First-principles data

compound & system & theory & remark & result \\
\hline
ZrO2 with the tetragonal P42/nmc structure & clamped to the polar phase's (101) plane at +2% biaxial strain, in its own lowest orientation & DFT-LDA & the same calculation in r2SCAN+rVV10 missed its lab check & mean strain-clamped static permittivity, electronic plus ionic 42.7; static permittivity normal to the film at fixed strain, with its fourfold axis at about 45° to the film's normal 34.0; minimum principal value of the static relative permittivity tensor at fixed strain 19.1; middle eigenvalue of the static dielectric tensor at fixed strain 52.1; highest principal static relative permittivity at constant strain 56.9 \\
polar orthorhombic Hf0.5Zr0.5O2 (space group 29) with cation-site La at 12.5% and compensating O vacancies on 3.12% of the O sublattice & (001) film at 0% biaxial strain, one quasi-random Hf14Zr14La4O62 cell & DFT-LDA & not checked against measurements; the polar phase is strongly distorted & mean strain-clamped static permittivity, electronic plus ionic 28.8; film k value (static, out-of-plane, fixed strain) 35.5; one third of the trace of the optical dielectric tensor 5.23; static dielectric constant along the long a axis at fixed strain 23.2; ε_b at fixed strain (static) 27.7; clamped static relative permittivity along the polar axis c 35.5 \\
polar orthorhombic (Pca21) HfO2 with Y on 6.25% of the cation sites, compensating vacancies on 1.56% of the O sites and uncompensated vacancies on 3.12% of the O sites & stress-free, one quasi-random Hf30Y2O61 cell & hybrid DFT (HSE06) & not checked against measurements; an electronic state is unsure & mean strain-clamped static permittivity, electronic plus ionic 20.8; one third of the trace of the optical dielectric tensor 4.70; static dielectric constant along the long a axis at fixed strain 18.5; ε_b at fixed strain (static) 22.0; clamped static relative permittivity along the polar axis c 21.8 \\
tetragonal (P42/nmc) HfO2 with Sr on 6.25% of the cation sites and compensating vacancies on 3.12% of the O sites & clamped to the polar phase's (111) plane at 0% biaxial strain, in its own lowest orientation, one quasi-random Hf30Sr2O62 cell & r2SCAN+rVV10 & this method missed its lab check; the tetragonal cell is distorted, and is tetragonal only on average; linear only in small fields & mean strain-clamped static permittivity, electronic plus ionic 30.5; static permittivity normal to the film at fixed strain, with its fourfold axis at about 55° to the film's normal 34.3; minimum principal value of the static relative permittivity tensor at fixed strain 22.7; middle eigenvalue of the static dielectric tensor at fixed strain 32.8; highest principal static relative permittivity at constant strain 36.0 \\
Ga-Nb co-doped m-ZrO2 (P21/c), 12.5 cat% Ga and 12.5 cat% Nb & stress-free, one quasi-random Zr24Ga4Nb4O64 cell & DFT-LDA & - & mean strain-clamped static permittivity, electronic plus ionic 21.2; minimum principal value of the static relative permittivity tensor at fixed strain 17.5; middle eigenvalue of the static dielectric tensor at fixed strain 22.0; highest principal static relative permittivity at constant strain 23.9 \\
perovskite SrTiO3 with 4 Ba for Sr in 8 formula units & one quasi-random cell, (001) film at +3% biaxial strain, space group Ama2, pseudocubic axes a ≤ b, single domain at 0 K and fixed strain & DFT (PBEsol) & the same calculation in r2SCAN+rVV10 missed its lab check; for one orientation of the dopants; the cell is polar, so this may be a frozen ferroelectric's response; omits the quantum motion that keeps real SrTiO3 non-polar & mean zero-frequency dielectric permittivity ε(0) 48.0; zero-frequency dielectric constant for E ⊥ film plane 69.5; static ε_r (E ∥ a) 37.3; static dielectric tensor component ε_bb 37.3; static k value in the c direction 69.5 \\
tin-doped tetragonal-phase HfO2 (P42/nmc), doping level 3.12% of cation sites & stress-free, one quasi-random Hf31SnO64 cell & r2SCAN+rVV10 & this method missed its lab check; functionals disagree widely & mean strain-clamped static permittivity, electronic plus ionic 88.2; minimum principal value of the static relative permittivity tensor at fixed strain 17.0; middle eigenvalue of the static dielectric tensor at fixed strain 110.8; highest principal static relative permittivity at constant strain 136.8 \\
polar orthorhombic ZrO2 (space group 29) with cation-site Ba at 9.38% and compensating O vacancies on 4.69% of the O sublattice & stress-free, one quasi-random Zr29Ba3O61 cell & hybrid DFT (HSE06) & the polar phase is strongly distorted & mean strain-clamped static permittivity, electronic plus ionic 28.0; static dielectric constant along the long a axis at fixed strain 25.6; ε_b at fixed strain (static) 28.0; clamped static relative permittivity along the polar axis c 30.5 \\
germanium-doped tetragonal-phase Hf0.5Zr0.5O2 (P42/nmc), doping level 6.25% of cation sites & clamped to the polar phase's (001) plane at -2% biaxial strain, in its own lowest orientation, one quasi-random Hf15Zr15Ge2O64 cell & DFT-LDA & the same calculation in r2SCAN+rVV10 missed its lab check & mean strain-clamped static permittivity, electronic plus ionic 33.6; ε_⊥ at constant strain (4-fold axis in-plane) 40.9; minimum principal value of the static relative permittivity tensor at fixed strain 21.1; middle eigenvalue of the static dielectric tensor at fixed strain 38.0; highest principal static relative permittivity at constant strain 41.7 \\
tetragonal ZrO2 in P42/nmc with Gd at 6.25% and Ge at 3.12% of the cation sites and O vacancies at 1.56% of the O sites for charge neutrality & stress-free, one quasi-random Zr29Gd2GeO63 cell & DFT (r2SCAN) & the same calculation in r2SCAN+rVV10 missed its lab check & mean strain-clamped static permittivity, electronic plus ionic 37.4; minimum principal value of the static relative permittivity tensor at fixed strain 21.4; middle eigenvalue of the static dielectric tensor at fixed strain 43.5; highest principal static relative permittivity at constant strain 47.3 \\
rutile TiO2 with 2 Al_Ti and 1 V_O per 16-f.u. cell & lowest arrangement found, stress-free, space group Cm, the ideal rutile cell's axes a ≤ b, single domain at 0 K and fixed strain & DFT (PBEsol) & the same calculation in r2SCAN+rVV10 missed its lab check; functionals disagree over twofold along one direction; functionals disagree on whether it's polar; the cell is polar, so this may be a frozen ferroelectric's response; undoped rutile TiO2 comes out much too soft & mean zero-frequency dielectric permittivity ε(0) 172; static ε_r (E ∥ a) 116; static dielectric tensor component ε_bb 116; static k value in the c direction 286 \\
perovskite-type SrTiO3 in which calcium replaces 4 of the strontium atoms in 8 formula units & one quasi-random cell, (001) film clamped to the lattice of SrRuO3, space group Pm, pseudocubic axes a ≤ b, single domain at 0 K and fixed strain & DFT (PBEsol) & the same calculation in r2SCAN+rVV10 missed its lab check; the perovskite cell's tilts and polarity may come from its cation order; for one orientation of the dopants; the cell is polar, so this may be a frozen ferroelectric's response; omits the quantum motion that keeps real SrTiO3 non-polar & mean zero-frequency dielectric permittivity ε(0) 83.0; zero-frequency dielectric constant for E ⊥ film plane 96.9; static ε_r (E ∥ a) 39.8; static dielectric tensor component ε_bb 112; static k value in the c direction 96.9 \\
tetragonal (P42/nmc) ZrO2 with Gd on 6.25% of the cation sites and compensating vacancies on 1.56% of the O sites & clamped to the polar phase's (001) plane at +3% biaxial strain, in its own lowest orientation, one quasi-random Zr30Gd2O63 cell & DFT (PBEsol) & the same calculation in r2SCAN+rVV10 missed its lab check; the tetragonal cell is distorted, and is tetragonal only on average & mean strain-clamped static permittivity, electronic plus ionic 31.1; ε_⊥ at constant strain (4-fold axis in-plane) 30.9; minimum principal value of the static relative permittivity tensor at fixed strain 19.4; middle eigenvalue of the static dielectric tensor at fixed strain 30.6; highest principal static relative permittivity at constant strain 43.3 \\
polar orthorhombic (Pca21) Hf0.5Zr0.5O2 with Y on 6.25% of the cation sites and compensating vacancies on 1.56% of the O sites & (111) film at +1% biaxial strain, one quasi-random Hf15Zr15Y2O63 cell & r2SCAN+rVV10 & not checked against measurements & mean strain-clamped static permittivity, electronic plus ionic 24.1; film k value (static, out-of-plane, fixed strain) 23.1; one third of the trace of the optical dielectric tensor 4.81; static dielectric constant along the long a axis at fixed strain 20.5; ε_b at fixed strain (static) 25.4; clamped static relative permittivity along the polar axis c 26.4 \\
monoclinic (P21/c) Hf0.5Zr0.5O2 with Al on 6.25% of the cation sites, Ge on 3.12% of the cation sites and compensating vacancies on 1.56% of the O sites & stress-free, one quasi-random Zr15Hf14Al2GeO63 cell & hybrid DFT (HSE06) & - & mean strain-clamped static permittivity, electronic plus ionic 18.3; minimum principal value of the static relative permittivity tensor at fixed strain 16.0; middle eigenvalue of the static dielectric tensor at fixed strain 18.6; highest principal static relative permittivity at constant strain 20.2 \\
tetragonal (P42/nmc) Hf0.5Zr0.5O2 with Al on 6.25% of the cation sites and compensating vacancies on 1.56% of the O sites & stress-free, one quasi-random Hf15Zr15Al2O63 cell & hybrid DFT (HSE06) & the same calculation in r2SCAN+rVV10 missed its lab check; the tetragonal cell is distorted, and is tetragonal only on average; the cell is held, and may deform if free; linear only in small fields; functionals disagree widely & mean strain-clamped static permittivity, electronic plus ionic 31.3; minimum principal value of the static relative permittivity tensor at fixed strain 18.7; middle eigenvalue of the static dielectric tensor at fixed strain 26.6; highest principal static relative permittivity at constant strain 48.5 \\
polar orthorhombic HfO2 (space group 29) with cation-site Sr at 3.12% and compensating O vacancies on 1.56% of the O sublattice & (111) film at +3% biaxial strain, one quasi-random Hf31SrO63 cell & DFT (r2SCAN) & not checked against measurements & mean strain-clamped static permittivity, electronic plus ionic 28.0; film k value (static, out-of-plane, fixed strain) 25.0; one third of the trace of the optical dielectric tensor 4.61; static dielectric constant along the long a axis at fixed strain 21.2; ε_b at fixed strain (static) 29.1; clamped static relative permittivity along the polar axis c 33.6 \\
P21/c HfO2 with 6.25% of the cations replaced by La, charge-balanced by O vacancies at 1.56% site concentration & clamped to the polar phase's (111) plane at -3% biaxial strain, in its own lowest orientation, one quasi-random Hf30La2O63 cell & r2SCAN+rVV10 & not checked against measurements & mean strain-clamped static permittivity, electronic plus ionic 18.7; static out-of-plane κ at fixed strain, long axis ≈55° and twofold axis ≈55° from the film normal, normal within its acute angle 20.0; one third of the trace of the optical dielectric tensor 4.62; minimum principal value of the static relative permittivity tensor at fixed strain 14.3; middle eigenvalue of the static dielectric tensor at fixed strain 19.4; highest principal static relative permittivity at constant strain 22.2 \\
monoclinic HfO2 (P21/c) & stress-free & DFT-LDA & - & mean strain-clamped static permittivity, electronic plus ionic 17.5; minimum principal value of the static relative permittivity tensor at fixed strain 14.2; middle eigenvalue of the static dielectric tensor at fixed strain 18.1; highest principal static relative permittivity at constant strain 20.1 \\
polar orthorhombic (Pca21) HfO2 with Er on 6.25% of the cation sites and compensating vacancies on 1.56% of the O sites & (111) film at +2% biaxial strain, one quasi-random Hf30Er2O63 cell & r2SCAN+rVV10 & not checked against measurements & mean strain-clamped static permittivity, electronic plus ionic 23.9; film k value (static, out-of-plane, fixed strain) 22.2; one third of the trace of the optical dielectric tensor 4.66; static dielectric constant along the long a axis at fixed strain 20.0; ε_b at fixed strain (static) 25.2; clamped static relative permittivity along the polar axis c 26.6 \\
titanium-doped HfO2, monoclinic P21/c polymorph, 6.25% cation-site doping & clamped to the polar phase's (111) plane at -1% biaxial strain, in its own lowest orientation, one quasi-random Hf30Ti2O64 cell & DFT (r2SCAN) & not checked against measurements & mean strain-clamped static permittivity, electronic plus ionic 23.2; static out-of-plane κ at fixed strain, long axis ≈55° and twofold axis ≈55° from the film normal, normal within its acute angle 20.7; one third of the trace of the optical dielectric tensor 4.64; minimum principal value of the static relative permittivity tensor at fixed strain 15.7; middle eigenvalue of the static dielectric tensor at fixed strain 22.7; highest principal static relative permittivity at constant strain 31.1 \\
titanium-doped tetragonal-phase Hf0.5Zr0.5O2 (P42/nmc), doping level 18.8% of cation sites & stress-free, one quasi-random Hf13Zr13Ti6O64 cell & r2SCAN+rVV10 & this method missed its lab check; the tetragonal cell is distorted, and is tetragonal only on average; the cell is held, and may deform if free & mean strain-clamped static permittivity, electronic plus ionic 47.2; minimum principal value of the static relative permittivity tensor at fixed strain 20.3; middle eigenvalue of the static dielectric tensor at fixed strain 37.1; highest principal static relative permittivity at constant strain 84.3 \\
P21/c ZrO2 with 3.12% of the cations replaced by Ca, charge-balanced by O vacancies at 1.56% site concentration & clamped to the polar phase's (001) plane at -2% biaxial strain, in its own lowest orientation, one quasi-random Zr31CaO63 cell & DFT (PBEsol) & not checked against measurements & mean strain-clamped static permittivity, electronic plus ionic 19.4; clamped out-of-plane static dielectric constant with the long axis normal to the film and the 2-fold axis in-plane 16.5; one third of the trace of the optical dielectric tensor 5.26; minimum principal value of the static relative permittivity tensor at fixed strain 16.2; middle eigenvalue of the static dielectric tensor at fixed strain 20.4; highest principal static relative permittivity at constant strain 21.4 \\
polar orthorhombic HfO2 (space group 29) with cation-site Ni at 6.25% and compensating O vacancies on 3.12% of the O sublattice & stress-free, one quasi-random Hf30Ni2O62 cell & r2SCAN+rVV10 & - & mean strain-clamped static permittivity, electronic plus ionic 20.5; static dielectric constant along the long a axis at fixed strain 18.3; ε_b at fixed strain (static) 21.3; clamped static relative permittivity along the polar axis c 21.9 \\